Simulation summary

HSE06 hybrid DFT run on BaLaAlS4 (P21/m) finished: electronic permittivity = 4.92, refractive index = 2.22, birefringence = 0.070, reflectance below the gap = 0.143, electronic polarisability = 24.3 Å³ per formula unit
r2SCAN meta-GGA run on RuSi2 (Cmce, orthorhombic) finished: electronic permittivity = 17.9, ionic permittivity = 16.5, refractive index = 4.23, birefringence = 0.132, reflectance below the gap = 0.381, electronic polarisability = 8.47 Å³ per formula unit
HSE06 hybrid DFT run on La3BiO7 (Cmcm, orthorhombic) finished: electronic permittivity = 4.22, refractive index = 2.06, birefringence = 0.006, reflectance below the gap = 0.119, electronic polarisability = 21.8 Å³ per formula unit
r2SCAN meta-GGA run on BeSnAsP (I2_12_12_1, orthorhombic) finished: electronic permittivity = 10.6, ionic permittivity = 1.89, refractive index = 3.26, birefringence = 0.117, reflectance below the gap = 0.282, electronic polarisability = 15.3 Å³ per formula unit
HSE06 hybrid DFT run on ScInO3 (R-3) finished: electronic permittivity = 4.04, refractive index = 2.01, birefringence = 0.054, reflectance below the gap = 0.113, electronic polarisability = 7.33 Å³ per formula unit
r2SCAN and r2SCAN+rVV10 run on Mg2CdZnSe4 (I-42m, tetragonal) finished: electronic permittivity = 5.22, ionic permittivity = 2.79, refractive index = 2.28, birefringence = 0.033, reflectance below the gap = 0.153, electronic polarisability = 28.6 Å³ per formula unit
HSE06 hybrid DFT run on Ba5Ir2O9 (P321, trigonal) finished: electronic permittivity = 4.71, refractive index = 2.17, birefringence = 0.387, reflectance below the gap = 0.136, electronic polarisability = 35.0 Å³ per formula unit
r2SCAN and r2SCAN+rVV10 run on cubic potassium hexabromoplatinate(IV) (Fm-3m, cubic) (remark: has imaginary modes) finished: electronic permittivity = 4.06, refractive index = 2.01, birefringence = 0.000, reflectance below the gap = 0.113, electronic polarisability = 32.2 Å³ per formula unit, highest polar longitudinal frequency = 244 cm-1
HSE06 hybrid DFT run on SrBiGaO5 (C2/c, monoclinic) finished: electronic permittivity = 3.96, refractive index = 1.99, birefringence = 0.047, reflectance below the gap = 0.109, electronic polarisability = 13.7 Å³ per formula unit
HSE06 hybrid DFT run on MnCr2Se4 (C2/m, monoclinic) finished: electronic permittivity = 10.0, refractive index = 3.17, birefringence = 0.339, reflectance below the gap = 0.271, electronic polarisability = 25.7 Å³ per formula unit
r2SCAN meta-GGA run on monoclinic hafnium molybdate (C2/c, monoclinic) finished: electronic permittivity = 4.47, ionic permittivity = 8.26, refractive index = 2.11, birefringence = 0.065, reflectance below the gap = 0.128, electronic polarisability = 18.2 Å³ per formula unit
HSE06 hybrid DFT run on BaB2Se6 (Cmce, orthorhombic) finished: electronic permittivity = 5.39, refractive index = 2.32, birefringence = 0.236, reflectance below the gap = 0.158, electronic polarisability = 32.8 Å³ per formula unit
HSE06 hybrid DFT run on sodalite-type Mg4P6N12S finished: electronic permittivity = 3.60, refractive index = 1.90, birefringence = 0.000, reflectance below the gap = 0.096, electronic polarisability = 31.5 Å³ per formula unit
r2SCAN and r2SCAN+rVV10 run on Cd2SnSiAs4 (I-4) finished: electronic permittivity = 12.6, ionic permittivity = 2.64, refractive index = 3.55, birefringence = 0.045, reflectance below the gap = 0.314, electronic polarisability = 39.1 Å³ per formula unit
HSE06 hybrid DFT run on BaTb2ZnO5 (Pnma, orthorhombic) finished: electronic permittivity = 4.03, refractive index = 2.01, birefringence = 0.019, reflectance below the gap = 0.112, electronic polarisability = 15.1 Å³ per formula unit
HSE06 hybrid DFT run on Y3ScO6 (R-3, rhombohedral) finished: electronic permittivity = 3.63, refractive index = 1.91, birefringence = 0.020, reflectance below the gap = 0.097, electronic polarisability = 15.7 Å³ per formula unit